First-principles data

At the transition-state theory on r2SCAN+rVV10 level, the reaction MoCl5 → MoCl4* + Cl* at a full inhibitor layer of (dimethylamino)trimethylsilane (bound by SiMe3(NMe2) → SiC3H9* + C2H6N*; 0.7 per nm²) on amorphous SiO2 after drying, with exposed, strained Si and a free OH coverage of 1.4 per nm² (1.45 nm² supercell, gas pressure 10 Pa) (remark: not checked against measurements; one patch of a glass that a learned potential made; the slab has a lower form; with estimated vibrations) shows a Arrhenius activation energy of the reaction from the adsorbed state (400 °C) of 0.96 eV, a log10 of the prefactor of the reaction from the adsorbed state in s⁻¹ (400 °C) of 11.6, a log10 of the rate constant of the reaction from the adsorbed state in s⁻¹ (400 °C) of 4.5, a log10 of the reverse rate constant in s⁻¹ (400 °C) of 1.9 and a log10 of the forward rate per site in s⁻¹, ignoring the reverse reaction (400 °C) of -2.5.